ωB97M-V/C-PCM//B3LYP-D4 gives the aqueous cleavage of the Si-O bond of Si(CH3)3-OSi(OH)3 (a cluster model of a silylated oxide or low-k film) by HF with H3PO4 (3 further explicit waters, etchant at 1 mol/L, its parts already together, direct path with no adduct) (remark: this method missed its lab check) a ΔG_RC relative to isolated reactants (T = 25 °C) of 17.8 kJ mol⁻¹, a ΔG‡ relative to separated reactants (Si–F forming, Si–O breaking, 2 H transfers, 25 °C) of 102.6 kJ mol⁻¹ and a relative free energy of the product complex (PC) at 25 °C, with the sum of the isolated reactants set to zero of 15.6 kJ mol⁻¹.
ωB97M-V/C-PCM//B3LYP-D4 gives the aqueous cleavage of the Si-Ge bond of Si(SiH3)2(OH)-GeH3 (a cluster model of SiGe) by OH⁻ (3 further explicit waters, etchant at 1 mol/L, direct path with no adduct) (remark: this method missed its lab check) a ΔG_RC relative to isolated reactants (T = 25 °C) of -20.2 kJ mol⁻¹, a Gibbs free energy of the first transition state (Si-O bond formation and Si-Ge bond cleavage) relative to the separated reactants at 25 °C of 32.1 kJ mol⁻¹, a ΔG(separated reactants → intermediate) at 25 °C, with the bond cleaved and a new substituent on the central atom of -32.1 kJ mol⁻¹, a ΔG‡(TS2, H transfer) measured from the separated reactants at 25 °C of -12.1 kJ mol⁻¹ and a relative free energy of the product complex (PC) at 25 °C, with the sum of the isolated reactants set to zero of -82.1 kJ mol⁻¹.
LC-ωPBE-D3(BJ)/SMD//B3LYP-D4 gives the aqueous cleavage of the B-O bond of B(OH)2-OSi(OH)3 (a cluster model of borosilicate glass) by water (helped by H3PO4) (3 further explicit waters, etchant at 1 mol/L, associative path) (remark: this method missed its lab check) a ΔG_RC relative to isolated reactants (T = 25 °C) of 18.3 kJ mol⁻¹, a Gibbs free energy of the first transition state (B-O bond formation) relative to the separated reactants at 25 °C of 47.1 kJ mol⁻¹, a G(first intermediate, adduct) − G(separated reactants) at 25 °C of 38.3 kJ mol⁻¹, a free energy of intermediate 2 (an adduct) with respect to the isolated reactants at 25 °C of 51.2 kJ mol⁻¹ and a relative free energy of the product complex (PC) at 25 °C, with the sum of the isolated reactants set to zero of 31.7 kJ mol⁻¹.
ωB97M-V/C-PCM//B3LYP-D4 predicts that Ge(OH)3–OGe(OH)3 + H2O (aqueous Ge–O cleavage assisted by NH3, GeO2 cluster model) (3 added explicit waters, c(etchant) = 1 mol/L, along the associative path) (remark: this method missed its lab check) has a ΔG_RC relative to isolated reactants (T = 25 °C) of 9.2 kJ mol⁻¹, a free energy of TS1 (Ge–O formation with H transfer) relative to the isolated reactants at 25 °C of 20.8 kJ mol⁻¹, a relative Gibbs energy of the intermediate adduct (25 °C, separated reactants taken as zero) of -3.7 kJ mol⁻¹, a relative free energy of TS2 at 25 °C (Ge-O cleavage, separated reactants taken as zero) of 31.4 kJ mol⁻¹ and a relative free energy of the product complex (PC) at 25 °C, with the sum of the isolated reactants set to zero of 26.8 kJ mol⁻¹.
ωB97M-V/C-PCM//B3LYP-D4 predicts that the aqueous oxidation of the Si-H bond of Si(OSiH3)3-H (a cluster model of silicon's native oxide) by HOCl (1 M etchant, +3 explicit H2O, multi-step oxidation) (remark: this method missed its lab check) has a ΔG_RC relative to isolated reactants (T = 25 °C) of 35.1 kJ mol⁻¹, a relative Gibbs energy of the intermediate adduct (25 °C, separated reactants taken as zero) of 84.7 kJ mol⁻¹, a Gibbs energy of the second transition state relative to the separated reactants (H-O forms, Si-H breaks and O-Cl breaks, 25 °C) of 133.4 kJ/mol and a relative free energy of the product complex (PC) at 25 °C, with the sum of the isolated reactants set to zero of -350.8 kJ mol⁻¹.
r²SCAN-D4/SMD//B3LYP-D4 gives the attack of aqueous H3PO4 that severs the Zn–O bond of Zn(OH)(H2O)2–OSn(OH)3 (a molecular model of indium, gallium, zinc or tin oxides such as IGZO or ITO) (1 M etchant, 3 more waters treated explicitly, bond from the metal to the incoming group forms first) (remark: this method missed its lab check; includes the metal's uptake of water; the metal may hold too few waters; forms with a further bridge, which can be much lower, were left out) a ΔG_RC relative to isolated reactants (T = 25 °C) of -123.0 kJ mol⁻¹, a Gibbs free energy of the first transition state (Zn-O bond formation) relative to the separated reactants at 25 °C of -113.4 kJ mol⁻¹, a relative free energy of the pre-cleavage intermediate carrying a new non-aqua ligand on the metal (25 °C, sum of isolated reactants set to zero) of -125.7 kJ mol⁻¹, a relative free energy of TS2 at 25 °C (Zn-O cleavage, separated reactants taken as zero) of -112.8 kJ mol⁻¹ and a relative free energy of the product complex (PC) at 25 °C, with the sum of the isolated reactants set to zero of -118.2 kJ mol⁻¹.
LC-ωPBE-D3(BJ)/SMD//B3LYP-D4 predicts that the aqueous cleavage of the Ge-O bond of GeH(GeH3)2-OH (a cluster model of germanium) by F⁻ (3 added explicit waters, c(etchant) = 1 mol/L, along the associative path) (remark: this method missed its lab check) has a ΔG_RC relative to isolated reactants (T = 25 °C) of 28.4 kJ mol⁻¹, a G(first intermediate, adduct) − G(separated reactants) at 25 °C of 52.3 kJ mol⁻¹, a free energy of intermediate 2 (an adduct) with respect to the isolated reactants at 25 °C of 81.4 kJ mol⁻¹ and a relative free energy of the product complex (PC) at 25 °C, with the sum of the isolated reactants set to zero of 52.4 kJ mol⁻¹.
ωB97M-V/SMD//B3LYP-D4 predicts that Si-C bond breaking by OH⁻(aq) in SiCN modeled as a Si(NH2)3-CH2SiH3 cluster (3 added explicit waters, c(etchant) = 1 mol/L, along the associative path) (remark: this method missed its lab check) has a ΔG_RC relative to isolated reactants (T = 25 °C) of 27.3 kJ mol⁻¹, a Gibbs free energy of the first transition state (Si-O bond formation) relative to the separated reactants at 25 °C of 66.6 kJ mol⁻¹, a relative Gibbs energy of the intermediate adduct (25 °C, separated reactants taken as zero) of 51.9 kJ mol⁻¹, a G_rel(TS2) at 25 °C (Si–C bond rupture and H transfer, separated reactants = 0) of 104.7 kJ mol⁻¹ and a relative free energy of the product complex (PC) at 25 °C, with the sum of the isolated reactants set to zero of -77.7 kJ mol⁻¹.
ωB97M-V/C-PCM//B3LYP-D4 predicts that the cleavage of the Ge–Si bond by HF in water for the GeHF2-SiH3 cluster model of SiGe (3 additional explicit water molecules, 1 M etchant, direct pathway without adduct formation) (remark: this method missed its lab check) has a ΔG_RC relative to isolated reactants (T = 25 °C) of 21.0 kJ mol⁻¹, a ΔG‡ relative to separated reactants (Ge–F forming, Ge–Si breaking, 3 H transfers, 25 °C) of 191.6 kJ mol⁻¹ and a relative free energy of the product complex (PC) at 25 °C, with the sum of the isolated reactants set to zero of 5.7 kJ mol⁻¹.
DLPNO-CCSD(T)/CBS//B3LYP-D4 plus ωB97M-V/SMD solvation predicts that the SiF3-NH2 + HF reaction in water (Si–N bond breaking, silicon nitride cluster model) (3 added explicit waters, c(etchant) = 1 mol/L, along the associative path) (remark: this method missed its lab check) has a ΔG_RC relative to isolated reactants (T = 25 °C) of 31.1 kJ mol⁻¹, a free energy of TS1 with respect to the isolated reactants at 25 °C (Si–F formation with 2 H transfers) of 39.8 kJ mol⁻¹, a G(first intermediate, adduct) − G(separated reactants) at 25 °C of 3.3 kJ mol⁻¹, a free energy of intermediate 2 (an adduct) with respect to the isolated reactants at 25 °C of -55.4 kJ mol⁻¹, a relative Gibbs energy of the third transition state (Si-O bond formation, 25 °C, separated reactants = 0) of -41.1 kJ mol⁻¹ and a Gibbs energy ΔG at 25 °C of the third intermediate (an adduct) referenced to infinitely separated reactants of -74.1 kJ mol⁻¹.
ωB97M-V/C-PCM//B3LYP-D4 gives the aqueous oxidation of the Si-Ge bond of SiH(OH)2-GeH3 (a cluster model of SiGe) by H2O2 (3 further explicit waters, etchant at 1 mol/L, multistep oxidation) (remark: this method missed its lab check) a ΔG_RC relative to isolated reactants (T = 25 °C) of 20.6 kJ mol⁻¹, a G(first intermediate, adduct) − G(separated reactants) at 25 °C of 81.1 kJ mol⁻¹, a free energy of intermediate 2 (an adduct) with respect to the isolated reactants at 25 °C of 46.4 kJ mol⁻¹, a Gibbs energy of the third transition state relative to the separated reactants (Ge-O forms, Si-Ge breaks, O-O breaks and H transfer, 25 °C) of 89.3 kJ/mol and a relative free energy of the product complex (PC) at 25 °C, with the sum of the isolated reactants set to zero of -458.6 kJ mol⁻¹.
r²SCAN-D4/SMD//B3LYP-D4 predicts that the aqueous cleavage of the Si-Ge bond of SiH(SiH3)2-GeH3 (a cluster model of SiGe) by HF2⁻ (3 further explicit waters, etchant at 1 mol/L, associative path) (remark: this method missed its lab check) has a ΔG_RC relative to isolated reactants (T = 25 °C) of 30.2 kJ mol⁻¹, a Gibbs free energy of the first transition state (Si-F bond formation) relative to the separated reactants at 25 °C of 62.5 kJ mol⁻¹, a relative Gibbs energy of the intermediate adduct (25 °C, separated reactants taken as zero) of 59.0 kJ mol⁻¹, a Gibbs energy change from the separated reactants to transition state 2 (Si–Ge bond scission accompanied by 2 hydrogen transfers) at 25 °C of 104.4 kJ mol⁻¹ and a relative free energy of the product complex (PC) at 25 °C, with the sum of the isolated reactants set to zero of -19.2 kJ mol⁻¹.
r²SCAN-D4/SMD//B3LYP-D4 predicts that the attack of aqueous H2SO4 that severs the Zn–O bond of Zn(OH)(H2O)2–OZn(OH)(H2O)2 (a molecular model of indium, gallium, zinc or tin oxides such as IGZO or ITO) (microsolvated by 3 additional H2O, c(preassociated etchant) = 1 mol/L, entering ligand first adds to the metal center) (remark: this method missed its lab check; includes the metal's uptake of water; the metal may hold too few waters; forms with a further bridge, which can be much lower, were left out) has a ΔG_RC relative to isolated reactants (T = 25 °C) of -109.6 kJ mol⁻¹, a Gibbs free energy of the first transition state (Zn-O bond formation) relative to the separated reactants at 25 °C of -101.5 kJ mol⁻¹, a relative free energy of the pre-cleavage intermediate carrying a new non-aqua ligand on the metal (25 °C, sum of isolated reactants set to zero) of -117.2 kJ mol⁻¹, a free energy of the second transition state (Zn–O bond breaking and hydrogen transfer) with respect to the isolated reactants at 25 °C of -83.3 kJ mol⁻¹ and a relative free energy of the product complex (PC) at 25 °C, with the sum of the isolated reactants set to zero of -97.2 kJ mol⁻¹.
PBE0-D3(BJ)/SMD//B3LYP-D4 gives the aqueous cleavage of the Si-N bond of Si(NHSiH3)3-NH2 (a cluster model of silicon nitride) by F⁻ (3 further explicit waters, etchant at 1 mol/L, associative path) (remark: this method missed its lab check) a ΔG_RC relative to isolated reactants (T = 25 °C) of 24.7 kJ mol⁻¹, a Gibbs free energy of the first transition state (Si-F bond formation) relative to the separated reactants at 25 °C of 56.5 kJ mol⁻¹, a G(first intermediate, adduct) − G(separated reactants) at 25 °C of 46.7 kJ mol⁻¹, a free energy of intermediate 2 (an adduct) with respect to the isolated reactants at 25 °C of 37.0 kJ mol⁻¹, a relative Gibbs energy of TS3 (Si-N scission, 25 °C, separated reactants = 0) of 65.2 kJ mol⁻¹ and a relative free energy of the product complex (PC) at 25 °C, with the sum of the isolated reactants set to zero of -6.7 kJ mol⁻¹.
PBE0-D3(BJ)/SMD//B3LYP-D4 predicts that the aqueous cleavage of the Si-Cl bond of Si(OSiH3)(OH)2-Cl (a cluster model of SiO2 with leftover Cl) by water (3 additional explicit water molecules, pure water, direct pathway without an adduct) (remark: this method missed its lab check) has a ΔG_RC relative to isolated reactants (T = 25 °C) of 2.1 kJ mol⁻¹, a Gibbs free energy of the transition state (Si–O formation, Si–Cl cleavage and H transfer) relative to the separated reactants at 25 °C of 43.9 kJ mol⁻¹ and a relative free energy of the product complex (PC) at 25 °C, with the sum of the isolated reactants set to zero of -27.1 kJ mol⁻¹.
ωB97M-V/C-PCM//B3LYP-D4 predicts that Ta–O bond cleavage in TaO(OH)2-OTaO(OH)2 (Ta2O5 cluster model) by two HF molecules in aqueous solution (microsolvated by 3 additional H2O, c(preassociated etchant) = 1 mol/L, entering ligand first adds to the metal center) (remark: this method missed its lab check; includes the metal's uptake of water; the metal may hold too few waters; forms with a further bridge, which can be much lower, were left out) has a ΔG_RC relative to isolated reactants (T = 25 °C) of -123.7 kJ mol⁻¹, a free energy of TS1 (Ta–F formation with H transfer) relative to the isolated reactants at 25 °C of -103.0 kJ mol⁻¹, a relative Gibbs energy of intermediate 1 (bond intact, new group other than H2O on the metal center, 25 °C, separated reactants = 0) of -188.4 kJ mol⁻¹, a Gibbs energy at 25 °C of the second transition state, where the tantalum–fluorine bond forms, referenced to infinitely separated reactants of -126.0 kJ mol⁻¹, a relative free energy of the bond-intact second intermediate bearing a new non-aqua ligand on the metal (25 °C, sum of isolated reactants set to zero) of -145.1 kJ mol⁻¹ and an IM3 free energy (ΔG) measured from the separate reactants at 25 °C with a new group other than water attached to the metal before bond cleavage of -228.9 kJ mol⁻¹.
ωB97M-V/SMD//B3LYP-D4 predicts that the aqueous cleavage of the Si-O bond of Si(OH)2-O in the ring Si(OH)2O(SiH2O)3 (a cluster model of SiO2) by HF with H3O⁺ (associative reaction path, 1 M etchant as a preformed complex, 3 added explicit waters) (remark: this method missed its lab check) has a ΔG_RC relative to isolated reactants (T = 25 °C) of 24.9 kJ mol⁻¹, a free energy of TS1 with respect to the isolated reactants at 25 °C (Si–F formation with 3 H transfers) of 59.2 kJ mol⁻¹, a relative Gibbs energy of the intermediate adduct (25 °C, separated reactants taken as zero) of 25.9 kJ mol⁻¹, a Gibbs energy change from the separated reactants to transition state 2 (Si–O bond scission accompanied by 2 hydrogen transfers) at 25 °C of 53.6 kJ mol⁻¹ and a relative free energy of the product complex (PC) at 25 °C, with the sum of the isolated reactants set to zero of 16.8 kJ mol⁻¹.
r²SCAN-D4/SMD//B3LYP-D4 predicts that the aqueous cleavage of the Ga-O bond of Ga(OH)2(H2O)-OZn(OH)(H2O)2 (a cluster model of an oxide of In, Ga, Zn or Sn, such as IGZO or ITO) by water (3 further explicit waters, in pure water, hydrolysis) (remark: this method missed its lab check; includes the metal's uptake of water; the metal may hold too few waters; forms with a further bridge, which can be much lower, were left out) has a ΔG_RC relative to isolated reactants (T = 25 °C) of -14.1 kJ mol⁻¹, a transition-state Gibbs energy with respect to the separated reactants (Ga–O scission, 25 °C) of 31.9 kJ mol⁻¹ and a relative free energy of the product complex (PC) at 25 °C, with the sum of the isolated reactants set to zero of -11.2 kJ mol⁻¹.
PBE0-D3(BJ)/SMD//B3LYP-D4 gives the aqueous cleavage of the Si-N bond of Si(OH)3-N(SiH3)2 (a cluster model of silicon nitride) by NH2OH (by its O) (3 added explicit waters, c(etchant) = 1 mol/L, along the associative path) (remark: this method missed its lab check) a ΔG_RC relative to isolated reactants (T = 25 °C) of 8.9 kJ mol⁻¹, a Gibbs free energy of the first transition state (Si-O bond formation) relative to the separated reactants at 25 °C of 49.7 kJ mol⁻¹, a G(first intermediate, adduct) − G(separated reactants) at 25 °C of 45.5 kJ mol⁻¹, a ΔG‡(TS2, H transfer) measured from the separated reactants at 25 °C of 76.4 kJ mol⁻¹, a free energy of intermediate 2 (an adduct) with respect to the isolated reactants at 25 °C of 62.2 kJ mol⁻¹ and a relative free energy of the product complex (PC) at 25 °C, with the sum of the isolated reactants set to zero of -0.1 kJ mol⁻¹.
PBE0-D3(BJ)/SMD//B3LYP-D4 predicts that the Ge–Si oxidation reaction between HO2⁻ and the GeH(SiH3)(OH)–SiH3 molecular cluster model of SiGe in aqueous solution (1 M etchant, +3 explicit H2O, multi-step oxidation) (remark: this method missed its lab check) has a ΔG_RC relative to isolated reactants (T = 25 °C) of 19.8 kJ mol⁻¹, a G(intermediate) − G(separated reactants) with the bond still intact at 25 °C of 8.2 kJ mol⁻¹, a Gibbs energy of the second transition state relative to the separated reactants (Ge-O forms, Ge-Si breaks and O-O breaks, 25 °C) of 28.6 kJ/mol and a relative free energy of the product complex (PC) at 25 °C, with the sum of the isolated reactants set to zero of -433.1 kJ mol⁻¹.
ωB97M-V/C-PCM//B3LYP-D4 gives the rupture of the Si–N bond of Si(NHSiH3)2(OH)-NHSiH3 (a model cluster for silicon nitride) by a water molecule with the aid of ethane-1,2-diamine in aqueous solution (3 added explicit waters, c(etchant) = 1 mol/L, along the associative path) (remark: this method missed its lab check) a ΔG_RC relative to isolated reactants (T = 25 °C) of 15.2 kJ mol⁻¹, a Gibbs free energy of the first transition state (Si-O bond formation) relative to the separated reactants at 25 °C of 62.8 kJ mol⁻¹, a G(first intermediate, adduct) − G(separated reactants) at 25 °C of 59.1 kJ mol⁻¹, a free energy of intermediate 2 (an adduct) with respect to the isolated reactants at 25 °C of 45.4 kJ mol⁻¹, a Gibbs energy ΔG of transition state 3 (hydrogen transfer step) with respect to infinitely separated reactants at 25 °C of 67.8 kJ mol⁻¹ and a Gibbs energy ΔG at 25 °C of the third intermediate (an adduct) referenced to infinitely separated reactants of 26.4 kJ mol⁻¹.
PBE0-D3(BJ)/SMD//B3LYP-D4 predicts that the cleavage of the Si–O bond by H3PO4 in water for the Si(OH)3-OSiF3 cluster model of SiO2 (3 added explicit waters, c(etchant) = 1 mol/L, along the associative path) (remark: this method missed its lab check) has a ΔG_RC relative to isolated reactants (T = 25 °C) of 9.5 kJ mol⁻¹, a Gibbs free energy of the first transition state (Si-O bond formation) relative to the separated reactants at 25 °C of 53.4 kJ mol⁻¹, a relative Gibbs energy of the intermediate adduct (25 °C, separated reactants taken as zero) of 31.5 kJ mol⁻¹, a free energy of the second transition state (Si–O bond breaking and hydrogen transfer) with respect to the isolated reactants at 25 °C of 64.0 kJ mol⁻¹ and a relative free energy of the product complex (PC) at 25 °C, with the sum of the isolated reactants set to zero of 15.6 kJ mol⁻¹.
DLPNO-CCSD(T)/CBS//B3LYP-D4 plus ωB97M-V/SMD solvation gives the cleavage of the Ge-H bond in GeF3-H by aqueous F⁻ (3 added explicit waters, c(etchant) = 1 mol/L, along the associative path) (remark: this method missed its lab check) a ΔG_RC relative to isolated reactants (T = 25 °C) of 32.6 kJ mol⁻¹, a relative Gibbs energy of the intermediate adduct (25 °C, separated reactants taken as zero) of -6.2 kJ mol⁻¹, a Gibbs energy of the second transition state relative to the separated reactants (Ge-F forms, Ge-H breaks and 3 H transfers, 25 °C) of 98.0 kJ/mol and a relative free energy of the product complex (PC) at 25 °C, with the sum of the isolated reactants set to zero of -34.8 kJ mol⁻¹.
PBE0-D3(BJ)/SMD//B3LYP-D4 gives the aqueous cleavage of the Si-O bond of Si(CH2Cl)(OH)2-OSiH3 (a cluster model of a low-k film or a silane's monolayer) by water (helped by H3PO4) (3 added explicit waters, c(etchant) = 1 mol/L, along the associative path) (remark: this method missed its lab check) a ΔG_RC relative to isolated reactants (T = 25 °C) of 9.6 kJ mol⁻¹, a relative Gibbs energy of the intermediate adduct (25 °C, separated reactants taken as zero) of 83.8 kJ mol⁻¹ and a relative free energy of the product complex (PC) at 25 °C, with the sum of the isolated reactants set to zero of 26.1 kJ mol⁻¹.
r²SCAN-D4/SMD//B3LYP-D4 gives the aqueous cleavage of the Si-Si bond of SiH(OSiH3)(SiH3)-SiH3 (a cluster model of silicon's native oxide) by F⁻ (3 further explicit waters, etchant at 1 mol/L, associative path) (remark: this method missed its lab check) a ΔG_RC relative to isolated reactants (T = 25 °C) of 20.3 kJ mol⁻¹, a G(first intermediate, adduct) − G(separated reactants) at 25 °C of 27.7 kJ mol⁻¹, a relative Gibbs energy ΔG of INT2 (bond cleaved, incoming group bound to the central atom, 25 °C, separated reactants as zero) of 60.9 kJ mol⁻¹, a Gibbs free energy of intermediate 3 (bond cleaved, new group on the central atom) relative to the separated reactants at 25 °C of 66.1 kJ mol⁻¹, a free energy of the H-transfer transition state TS4 relative to the isolated reactants at 25 °C of 59.8 kJ mol⁻¹ and a relative free energy of the product complex (PC) at 25 °C, with the sum of the isolated reactants set to zero of -59.6 kJ mol⁻¹.
LC-ωPBE-D3(BJ)/SMD//B3LYP-D4 gives In-As bond breaking by H2O in the water-solvated InCl2(H2O)-AsH2 cluster model of InAs (microsolvated by 3 additional waters, hydrolysis in pure water) (remark: this method missed its lab check; includes the metal's uptake of water; the metal may hold too few waters) a ΔG_RC relative to isolated reactants (T = 25 °C) of 4.2 kJ mol⁻¹, a Gibbs free energy of the first transition state (H transfer) relative to the separated reactants at 25 °C of 69.8 kJ mol⁻¹, a ΔG(separated reactants → intermediate) at 25 °C (bond intact, no new groups on the metal other than aqua ligands) of 29.4 kJ mol⁻¹, a relative free energy of TS2 at 25 °C (In-As cleavage, separated reactants taken as zero) of 44.8 kJ mol⁻¹ and a relative free energy of the product complex (PC) at 25 °C, with the sum of the isolated reactants set to zero of 36.5 kJ mol⁻¹.
LC-ωPBE-D3(BJ)/SMD//B3LYP-D4 predicts that the cleavage of the Al–O bond by HF in water for the AlF2(H2O)-OAl(OH)2(H2O) cluster model of Al2O3 (1 M etchant, 3 more waters treated explicitly, bond from the metal to the incoming group forms first) (remark: this method missed its lab check; includes the metal's uptake of water; the metal may hold too few waters; forms with a further bridge, which can be much lower, were left out) has a ΔG_RC relative to isolated reactants (T = 25 °C) of -16.4 kJ mol⁻¹, a free energy of TS1 (Al–F formation with H transfer) relative to the isolated reactants at 25 °C of 1.3 kJ mol⁻¹, a relative free energy of the pre-cleavage intermediate carrying a new non-aqua ligand on the metal (25 °C, sum of isolated reactants set to zero) of -33.8 kJ mol⁻¹, a relative free energy of TS2 at 25 °C (Al-O cleavage, separated reactants taken as zero) of -4.1 kJ mol⁻¹ and a relative free energy of the product complex (PC) at 25 °C, with the sum of the isolated reactants set to zero of -30.9 kJ mol⁻¹.
PBE0-D3(BJ)/SMD//B3LYP-D4 gives the aqueous cleavage of the Si-Sb bond of SiH2(OH)-SbH2 (a cluster model of antimony-doped silicon) by OH⁻ (3 further explicit waters, etchant at 1 mol/L, associative path) (remark: this method missed its lab check) a ΔG_RC relative to isolated reactants (T = 25 °C) of -13.3 kJ mol⁻¹, a Gibbs free energy of the first transition state (Si-O bond formation) relative to the separated reactants at 25 °C of 44.4 kJ mol⁻¹, a G(first intermediate, adduct) − G(separated reactants) at 25 °C of 6.3 kJ mol⁻¹, a relative Gibbs energy ΔG of INT2 (bond cleaved, incoming group bound to the central atom, 25 °C, separated reactants as zero) of -45.6 kJ mol⁻¹, a Gibbs energy ΔG of transition state 3 (hydrogen transfer step) with respect to infinitely separated reactants at 25 °C of -17.2 kJ mol⁻¹ and a relative free energy of the product complex (PC) at 25 °C, with the sum of the isolated reactants set to zero of -65.7 kJ mol⁻¹.
ωB97M-V/SMD//B3LYP-D4 predicts that the aqueous cleavage of the Si-O bond of Si(OH)3-OH by water (helped by H3PO4) (3 added explicit waters, c(etchant) = 1 mol/L, along the associative path) (remark: this method missed its lab check) has a ΔG_RC relative to isolated reactants (T = 25 °C) of 27.5 kJ mol⁻¹, a G(first intermediate, adduct) − G(separated reactants) at 25 °C of 78.7 kJ mol⁻¹, a free energy of intermediate 2 (an adduct) with respect to the isolated reactants at 25 °C of 66.8 kJ mol⁻¹ and a relative free energy of the product complex (PC) at 25 °C, with the sum of the isolated reactants set to zero of 17.2 kJ mol⁻¹.
ωB97M-V/SMD//B3LYP-D4 gives HF-assisted hydrolysis of the Si–N bond in the silicon nitride cluster model Si(NHSiH3)2(OH)-NHSiH3 in aqueous solution (3 added explicit waters, c(etchant) = 1 mol/L, along the associative path) (remark: this method missed its lab check) a ΔG_RC relative to isolated reactants (T = 25 °C) of 24.9 kJ mol⁻¹, a Gibbs free energy of the first transition state (Si-O bond formation) relative to the separated reactants at 25 °C of 61.4 kJ mol⁻¹, a relative Gibbs energy of the intermediate adduct (25 °C, separated reactants taken as zero) of 50.1 kJ mol⁻¹ and a relative free energy of the product complex (PC) at 25 °C, with the sum of the isolated reactants set to zero of -23.5 kJ mol⁻¹.
ωB97M-V/C-PCM//B3LYP-D4 gives the aqueous cleavage of the Si-N bond of SiF3-N(SiH3)2 (a cluster model of silicon nitride) by water (helped by H2PO4⁻) (3 further explicit waters, etchant at 1 mol/L, associative path) (remark: this method missed its lab check) a ΔG_RC relative to isolated reactants (T = 25 °C) of 32.1 kJ mol⁻¹, a free energy of TS1 (Si–O formation with H transfer) relative to the isolated reactants at 25 °C of 39.1 kJ mol⁻¹, a G(first intermediate, adduct) − G(separated reactants) at 25 °C of -21.5 kJ mol⁻¹, a Gibbs energy at 25 °C of the second transition state, where the silicon–oxygen bond forms, referenced to infinitely separated reactants of 1.6 kJ mol⁻¹, a free energy of intermediate 2 (an adduct) with respect to the isolated reactants at 25 °C of -14.8 kJ mol⁻¹ and a G_rel of the 3rd TS (Si–O bond scission with H transfer, T = 25 °C, zero at isolated reactants) of 16.9 kJ mol⁻¹.
r²SCAN-D4/SMD//B3LYP-D4 predicts that the aqueous cleavage of the Sn-O bond of Sn(CH3)(OH)2-OSn(OH)2CH3 (a cluster model of a tin-oxo resist) by oxalic acid (1 M etchant, 3 more waters treated explicitly, bond from the metal to the incoming group forms first) (remark: this method missed its lab check; includes the metal's uptake of water; the metal may hold too few waters; forms with a further bridge, which can be much lower, were left out) has a ΔG_RC relative to isolated reactants (T = 25 °C) of -26.8 kJ mol⁻¹, a relative Gibbs energy of intermediate 1 (bond intact, new group other than H2O on the metal center, 25 °C, separated reactants = 0) of -35.1 kJ mol⁻¹, a Gibbs energy at 25 °C of the second transition state, where the tin–oxygen bond forms, referenced to infinitely separated reactants of -19.8 kJ mol⁻¹, a relative free energy of the bond-intact second intermediate bearing a new non-aqua ligand on the metal (25 °C, sum of isolated reactants set to zero) of -73.6 kJ mol⁻¹, a ΔG(separated reactants → TS3) at 25 °C with 2 H transfers in TS3 of -60.9 kJ mol⁻¹ and an IM3 free energy (ΔG) measured from the separate reactants at 25 °C with a new group other than water attached to the metal before bond cleavage of -75.0 kJ mol⁻¹.